Computed values

Formula & Symmetry & System & Method & Result & lab value \\
\hline
AuCu3-type UGe3 & Pm-3m & - & r2SCAN+rVV10 & theoretical density 10.14 g cm⁻³; decomposition energy ΔE$_d$ (compound minus competing phases) -40 meV atom⁻¹; cohesive energy E$_c$ 4.88 eV/atom; electronic density of states at the Fermi level N(E$_F$) 0.73 per eV per atom & density = 10.245 g/cm³ (Cu3Au type, X-ray) \\
YMg$_2$O$_3$ & Immm, no. 71 & - & r²SCAN & cell volume per atom 11 Å³ per atom & - \\
Eu$_7$Er$_8$NbTe$_{16}$ & R$\bar{3}$m, no. 166 & - & r2SCAN+rVV10 & modulus of rigidity (G) 32 GPa; modulus of elasticity 80 GPa & - \\
Ag$_{18}$Bi$_5$TaSe$_{18}$ & P1, no. 1 & - & r2SCAN+rVV10 & heat of formation -0.2 eV/atom & - \\
SrLaAl$_3$O$_7$ & Cmm2, no. 35 & (2 2 1) surface & r²SCAN & γ$_{surf}$ 1.4 J/m² & - \\
Zn$_{16}$O$_{15}$Se & Cm, no. 8 & - & B3LYP & theoretical density 5.53 g cm⁻³; decomposition energy ΔE$_d$ (compound minus competing phases) 43 meV atom⁻¹ & - \\
Zr2GeTe & P63/mmc & no spin & r2SCAN+rVV10 & heat of formation -0.9 eV/atom & - \\
chalcopyrite copper aluminium disulphide & - & - & HSE & calculated lowest direct bandgap 3.16 eV & band gap = 3.5 eV (chalcopyrite, direct) \\
AgCd$_3$GaS$_5$ & P1, no. 1 & - & r2SCAN+rVV10 & theoretical density 4.77 g cm⁻³; decomposition energy ΔE$_d$ (compound minus competing phases) 7 meV atom⁻¹; cohesive energy E$_c$ 3.27 eV/atom & - \\
insoluble anhydrite (anhydrous calcium sulfate) & - & - & r²SCAN & theoretical density 2.97 g cm⁻³; decomposition energy ΔE$_d$ (compound minus competing phases) -255 meV atom⁻¹; cohesive energy E$_c$ 5.10 eV/atom & density = 2.963 g/cm³ (anhydrite, single crystal, 298 K), cohesive energy = 2887.8 kJ/mol, or 4.9883 eV per atom (298 K, standard enthalpy of atomisation) \\
GdScO3 & Pnma & - & r²SCAN & incompressibility 177 GPa & - \\
ScSe$_3$ & P2$_1$/m, no. 11 & (0 0 1) surface & r2SCAN+rVV10 & γ$_{surf}$ 0.2 J/m² & - \\
Ga2SiSe & Pna21 & (010) surface & r²SCAN & γ$_{surf}$ 0.6 J/m² & - \\
ordered Ga$_{0.5}$Al$_{0.5}$Sb & I$\bar{4}$2d, no. 122 & (1 1 0) surface & r2SCAN+rVV10 & VBM depth below vacuum 4.9 eV & - \\
Sc$_2$Ge$_3$O$_9$ & P6$_3$/mcm, no. 193 & - & r²SCAN & static relative permittivity 11 & - \\
In$_3$Al$_8$SbP$_{12}$ & P1, no. 1 & - & r²SCAN & magnetic moment per atom 0.0 μB per atom & - \\